gas-phase dissociation HfCp2(OMe) → HfCp(OMe) + Cp
functional: r2SCAN-D4//ωB97X-D3(BJ)
remark: not checked against measurements
bond dissociation energy at 0 K: 4.37 eV

NH + CH dissociation channel of the isolated HCNH molecule, parent molecule: iminomethyl radical
functional: B2GP-PLYP-D3(BJ)//ωB97X-D3(BJ)
remark: not checked against measurements
bond dissociation energy at 0 K: 6.96 eV

gas-phase dissociation iPr → C3H6 + H, parent molecule: isopropyl radical
functional: B2GP-PLYP-D3(BJ)//ωB97X-D3(BJ)
remark: not checked against measurements
bond dissociation energy at 0 K: 1.52 eV

gas-phase dissociation MoO2Cl(NEt2) → MoO2Cl + NEt2
functional: r2SCAN-D4//ωB97X-D3(BJ)
remark: not checked against measurements
bond dissociation energy at 0 K: 3.63 eV

gas-phase dissociation TiCp(OH)2 → TiCp(OH) + OH
functional: ωB97M-V//ωB97X-D3(BJ)
remark: not checked against measurements
bond dissociation energy at 0 K: 4.81 eV

Ba + I dissociation channel of the isolated BaI molecule
functional: r2SCAN-D4//ωB97X-D3(BJ)
remark: not checked against measurements; the neutral has a lower form
bond dissociation energy at 0 K: 3.63 eV

the gas-phase dissociation Ti(NH3) → Ti + NH3
functional: B2GP-PLYP-D3(BJ)//ωB97X-D3(BJ)
remark: not checked against measurements; a ground state's spin is unsure
bond dissociation energy at 0 K: 0.61 eV

P + S dissociation channel of the isolated PS molecule
functional: ωB97M-V//ωB97X-D3(BJ)
remark: not checked against measurements
bond dissociation energy at 0 K: 4.61 eV